DFT results

## (0001)-oriented Ir2CuAl4 surface in R-3m, 13.3 Å thick
MACE-MPA-0 (machine-learned potential) results
surface energy per unit area: 1.41 J/m^2

## H6Cu3ZnO6Cl2 in P-3m1, neutral O vacancy, vs. pure elements, 36 atoms/cell
vdW-DF2 results
remark: doubtful: it includes the strain energy of another functional's geometry
formation energy: 2.87 eV

## MgCdZn2Te4 in Cm
SOGGA results
calculated band gap Eg: 0.83 eV

## Cd2SeTe in I-42d, (110) surface, 6.7 Å film
HSE06 hybrid DFT results
ionization potential: 5.93 eV

## (11-20)-oriented In2CoNiSb2 surface in R3m, 4.3 Å thick
HSE06 hybrid DFT results
average DOS within approximately ±0.2 eV of the Fermi level: 0.337 states/eV per atom

## Zr3As2, thin film exposing the (001) face, t ≈ 10 Å, outermost Zr atoms replaced with Ti
GGA-PBEsol results
average DOS within approximately ±0.2 eV of the Fermi level: 0.814 states/eV per atom
degree of spin polarisation around EF: -2.46 %
maximum local spin moment: 0.225 μ_B

## TiGeO4 in I4_1md, Ga incorporated on the Ge sublattice, 1/8 substitution
HSE06 hybrid DFT results
calculated maximum gap around the Fermi energy: 3.057 eV
calculated HOMO-LUMO energy gap ΔEHL: 0.000 eV

## (001)-oriented ZrNiSi surface in I4/mmm, 6.5 Å thick
optB86b-vdW results
average DOS within approximately ±0.2 eV of the Fermi level: 1.500 states/eV per atom

## MgVO3 in Cmcm
DD-r2SCANH results
remark: doubtful
calculated maximum gap around the Fermi energy: 5.621 eV

## SrCaAuAl in Amm2, neutral Ca vacancy, vs. pure elements, 24 atoms/cell
r2SCAN meta-GGA results
formation energy: 1.82 eV

## (110)-oriented Zr4NiZn3 surface in P4/mmm, 4.6 Å thick
HSE06 hybrid DFT results
average DOS within approximately ±0.2 eV of the Fermi level: 0.632 states/eV per atom

## (11-20)-oriented Zn4SSe2Te surface in R3m, 6.0 Å thick
vdW-DF3-opt2 results
ionization potential: 5.78 eV

## ordered Mg0.5Hg0.5S in I-42d, As incorporated on the S sublattice, 1/16 substitution
HSE06 hybrid DFT results
remark: doubtful
calculated maximum gap around the Fermi energy: 0.894 eV
total magnetization of the cell: 1 μ_B
maximum local spin moment: 0.379 μ_B

## (001)-oriented VCr2 surface in I4/mmm, 12.9 Å thick
PBEsol+DMFT results
maximum PM-phase persistent d-shell moment: 2.204 μ_B
max. d-shell μ_inst: 2.957 μ_B

## Cd7ZnS6Se2 in P3m1
r2SCAN meta-GGA results
calculated maximum gap around the Fermi energy: 1.261 eV
calculated HOMO-LUMO energy gap ΔEHL: 1.261 eV

## SbVO4 in I4_1/a
r2SCAN+rVV10 results
cell volume per atom: 11.9 Å³ per atom

## In2Al6AsSb7 in P3m1, Pb incorporated on the In sublattice (next to 3 As and 1 Sb), 1/6 substitution
r2SCAN+rVV10 results
remark: doubtful
total magnetization of the cell: 0.250 μ_B
maximum local spin moment: 0.027 μ_B

## W4Sn2TeS7Se4 in P1, distant pair
rVV10 results
remark: doubtful: the reference from which the result counts may be unsound
pair interaction energy E_int (negative values indicate attraction): 0.214 eV

## InGa2N2As in Imm2, neutral Ga vacancy (next to 4 N), vs. pure elements, 30 atoms/cell
HSE06 hybrid DFT results
remark: doubtful: it includes the strain energy of another functional's geometry
formation energy: 2.29 eV

## ZrTiO4 in C2/m, (001) surface, 21.7 Å film
GGA-PBEsol results
conduction band minimum below the vacuum level: 3.67 eV

## (110)-oriented CsVS3 surface in P-1, 9.9 Å thick
GGA-PBEsol results
surface energy per unit area: 0.22 J/m^2

## LaBiTe in P4/nmm, I incorporated on the Te sublattice, 1/8 substitution
DFT-LDA results
remark: doubtful
ΔE_sub: -0.85 eV

## Ni2AuSe3 in P-3m1, Pt incorporated on the Ni sublattice (6-fold site), 1/12 substitution
SG4 results
average DOS within approximately ±0.4 eV of the Fermi level: 0.392 states/eV per atom

## W2SSe2Te in P3m1
r2SCAN+D3(BJ) results
unit-cell edge length a: 3.319 angstrom
lattice constant c: 13.20 angstrom